Calculated properties

a bilayer of H-MoSTe (Te-Mo-S from the bottom) on H-MoSTe (S-Mo-Te from the bottom) in AbA AbA stacking, sites lettered from the bottom, anions in capitals by LDA (remark: not checked against measurements) => E − E(AbA BcB) 62.45 meV per unit cell, interlayer gap Δz between the interfacial atomic planes 4.216 angstrom